## Ir2PtNiSi4 (Amm2)
N12 results
average DOS within approximately ±0.4 eV of the Fermi level: 0.300 states/eV per atom

## MgTaRuCo (F-43m), neutral Ta vacancy (V_{Ta}), 32-atom cell
rVV10 results
average DOS within approximately ±0.4 eV of the Fermi level: 0.587 states/eV per atom

## ordered W0.8Mo0.2 (I4/m), substitutional vanadium on the Mo site, 1 in 5
rev-vdW-DF2 results
average DOS within approximately ±0.4 eV of the Fermi level: 0.504 states/eV per atom

## NbP (P21/m)
mTASK results
average DOS within approximately ±0.4 eV of the Fermi level: 0.446 states/eV per atom

## Fe7Co (R-3m), neutral Fe vacancy (site 3 of 4), 32-atom cell
r2SCAN+rVV10 results
average DOS within approximately ±0.4 eV of the Fermi level: 0.607 states/eV per atom
degree of spin polarisation around EF: -54.91 %
net spin magnetisation per cell: 79.1 μ_B
highest spin moment of any atom: 2.987 μ_B

## La2Co3Ir3Rh4 (Imm2)
GGA-PBEsol results
average DOS within approximately ±0.4 eV of the Fermi level: 1.439 states/eV per atom
degree of spin polarisation around EF: -31.33 %
highest spin moment of any atom: 1.339 μ_B
alloy formation enthalpy from the P6/mmm parent compounds LaIr3Rh2 and LaCo3Rh2: -8.195 meV/atom

## NbMoTi2O8 (C222)
DFT-LDA results
average DOS within approximately ±0.4 eV of the Fermi level: 0.445 states/eV per atom
degree of spin polarisation around EF: 43.20 %
highest spin moment of any atom: 1.110 μ_B

## InGa2S4 (Pm)
rev-vdW-DF2 results
average DOS within approximately ±0.4 eV of the Fermi level: 0.175 states/eV per atom
alloy formation enthalpy from the R-3m parent compounds In3S4 and Ga3S4: 14.39 meV/atom

## YFeC (P42/mmc), substitutional Mn on the Fe site (Mn_{Fe}), 1 in 8
GGA-PBEsol results
average DOS within approximately ±0.4 eV of the Fermi level: 0.772 states/eV per atom
degree of spin polarisation around EF: -30.54 %
net spin magnetisation per cell: 9.669 μ_B
highest spin moment of any atom: 1.944 μ_B

## Hf2TaSe6 (R-3)
r2SCAN+D3(BJ) results
average DOS within approximately ±0.4 eV of the Fermi level: 0.383 states/eV per atom

## Hf2TaSSe5, neutral S-on-Se antisite (site 2 of 5) in a sheet, 27-atom cell
HSE results
remark: doubtful
average DOS within approximately ±0.4 eV of the Fermi level: 0.292 states/eV per atom

## MgPd5 (R32)
r2SCAN-L results
average DOS within approximately ±0.4 eV of the Fermi level: 1.267 states/eV per atom

## ZrPtIn5 (P4/mmm), substitutional Ag on the In site (Ag_{In}) (11-fold site), 1 in 20
GGA-PBEsol results
average DOS within approximately ±0.4 eV of the Fermi level: 0.425 states/eV per atom

## La2Cu4AlSn3 (P-4m2)
r2SCAN+SOC results
average DOS within approximately ±0.4 eV of the Fermi level: 0.373 states/eV per atom

## Zr4NiSi4 (C2/m), neutral Si vacancy (V_{Si}) (10-fold site), 27-atom cell
HISS results
remark: doubtful: the average over energy may be far from the value at the Fermi level itself, and can even change the other way
average DOS within approximately ±0.4 eV of the Fermi level: 0.378 states/eV per atom

## TaSe2 (P-6m2), substitutional Ga on the Ta site (Ga_{Ta}) (site 3 of 3), 1 in 12
HSE06+D3(BJ) results
average DOS within approximately ±0.4 eV of the Fermi level: 0.455 states/eV per atom